| crystal | space group | method | result | experiment |
|---|---|---|---|---|
| NaNdO2 | I41/amd | r2SCAN | D_calc 5.36 g/cc; decomposition energy ΔEd (compound minus competing phases) -97 meV/atom | - |
| InGaBr2 | Pmma | optB86b-vdW | D_calc 4.84 g/cc; decomposition energy ΔEd (compound minus competing phases) 4 meV/atom | - |
| antiperovskite Y3TlC | Pm-3m | r2SCAN | D_calc 6.77 g/cc; D(EF) 0.06 per eV per atom | - |
| barium disulfide | C2/c | r2SCAN | D_calc 3.74 g/cc; decomposition energy ΔEd (compound minus competing phases) -8 meV/atom; energy of cohesion 4.32 eV per atom | density 3.84 g/cm³ (YbS2 type, single crystal, X-ray density, X-ray diffraction) |
| TaWN | P4/nmm | optB86b-vdW | D_calc 16.86 g/cc; decomposition energy ΔEd (compound minus competing phases) 56 meV/atom; D(EF) 0.24 per eV per atom | - |
| Hg2Zn2(SO4)3 | P1 | r2SCAN | D_calc 4.70 g/cc; decomposition energy ΔEd (compound minus competing phases) 40 meV/atom; energy of cohesion 3.80 eV per atom | - |
| CoCuBe2 | P4/mmm | r2SCAN | D_calc 6.49 g/cc; energy of cohesion 4.26 eV per atom; D(EF) 0.194 per eV per atom | - |
| kotulskite (PdTe) | P63/mmc | r²SCAN+rVV10 | D_calc 9.07 g/cc; decomposition energy ΔEd (compound minus competing phases) 14 meV/atom; energy of cohesion 3.84 eV per atom; D(EF) 0.52 per eV per atom | density 9.18 g/cm³ (kotulskite, nickeline type), cohesive energy 626 kJ/mol, or 3.24 eV per atom (heats of formation) |
| LiZn6Al | Fm-3m | PBE | D_calc 5.88 g/cc; decomposition energy ΔEd (compound minus competing phases) 35 meV/atom; energy of cohesion 1.52 eV per atom; D(EF) 0.29 per eV per atom | - |
| CsNb3S6 | P-31m | r2SCAN | D_calc 3.74 g/cc; decomposition energy ΔEd (compound minus competing phases) 99 meV/atom; energy of cohesion 5.09 eV per atom; D(EF) 0.46 per eV per atom | - |
| MgTi2NH | P3m1 | r2SCAN | D_calc 3.77 g/cc; energy of cohesion 4.51 eV per atom; D(EF) 0.501 per eV per atom | - |
| RbCaAg2Te4 | I4mm | r²SCAN+rVV10 | D_calc 5.99 g/cc; decomposition energy ΔEd (compound minus competing phases) 29 meV/atom; energy of cohesion 3.20 eV per atom; D(EF) 0.24 per eV per atom | - |
| β-antimony tribromide | - | r²SCAN+D3 | D_calc 4.41 g/cc; decomposition energy ΔEd (compound minus competing phases) -258 meV/atom | SbBr3 (phase not stated): density 4.3 g/cm³ (298 K) |
| Lu4S5 | I4/m | r2SCAN | D_calc 7.45 g/cc; decomposition energy ΔEd (compound minus competing phases) 5 meV/atom; energy of cohesion 5.82 eV per atom; D(EF) 0.28 per eV per atom | - |
| LaBi2O4Cl | P4/mmm | r²SCAN+rVV10 | D_calc 7.76 g/cc; decomposition energy ΔEd (compound minus competing phases) -45 meV/atom; energy of cohesion 5.00 eV per atom | - |
| CdHfF6 | R-3 | r2SCAN | D_calc 4.91 g/cc; decomposition energy ΔEd (compound minus competing phases) 22 meV/atom; energy of cohesion 5.05 eV per atom | - |